DFT results

1. Li2Pt2Al3Sn (space group R3m): r2SCAN density 8.41 g/cm³, energy above competing phases 101 meV/atom, cohesive energy 4.30 eV/atom, states at Fermi level 0.14 per eV per atom
2. Dy2CoTcO6 (space group P21/m): r2SCAN density 8.36 g/cm³, energy above competing phases 22 meV/atom
3. CsMgAlCl6 (space group #149): r²SCAN+rVV10 density 2.50 g/cm³, cohesive energy 3.68 eV/atom
4. LiSbSe2 (space group #164): r²SCAN+rVV10 density 5.17 g/cm³, energy above competing phases 36 meV/atom, cohesive energy 3.14 eV/atom